{"formula": "Ag2Cr2VS6", "sg": "C2/m", "xc": "DFT (r2SCAN)", "Ag 4d orbital occupancy per atom": 9.8, "occupied Ag 4d band centre relative to the VBM [eV]": -3.56, "Cr 3d orbital occupancy per atom": 4.7, "occupied Cr 3d band centre relative to the VBM [eV]": -2.22, "V 3d orbital occupancy per atom": 3.6, "occupied V 3d band centre relative to the VBM [eV]": -2.36}